| Formula | Case | Method | Remark | Number of tail bonds in the gauche conformation [per cell] | Mean molecule–substrate bond count [per molecule] | Average N–Sn bond length (molecule–surface) [Å] |
|---|---|---|---|---|---|---|
| pristine (110) surface of rutile SnO₂ | ordered monolayer of the amine C4H11N (R-NH2 → RNH2*, R = butyl), 3.11 molecules per nm², 2 per cell | rev-vdW-DF2 | sensitive to the slab's thickness | 0 | 1 | 2.29 |